{"formula": "Si(001)-(2×1):H surface, apart from the reacting sites", "case": "reaction BH2* + H* → BH* + H2(g) (elimination from an adsorbed fragment; the group's H leaves with the other site's H) at the two atoms of one dimer (Ge-BH2 and Ge-H), 2.36 nm² cell", "xc": "ωB97M-V//r²SCAN+rVV10", "remark": "not checked against measurements; other bonds change too; the surface rearranged as it relaxed", "activation barrier (from the start of the path) [eV]": 1.77, "reverse barrier (from the adsorbed products) [eV]": 0.17}